SiC in F-43m, uniaxial strain ⊥ (100), zero transverse strain
functional: r2SCAN
remark: past the first instability in r2SCAN
in-plane normal stress (along [010], at the highest stress, positive in tension): 3.24 GPa
in-plane normal stress (perpendicular to [010] in the plane, at the highest stress, positive in tension): 3.24 GPa
shortest Si-C distance (among the unstrained crystal's neighbours, at the highest stress): 2.14 Å
longest Si-C distance (among the unstrained crystal's neighbours, at the highest stress): 2.14 Å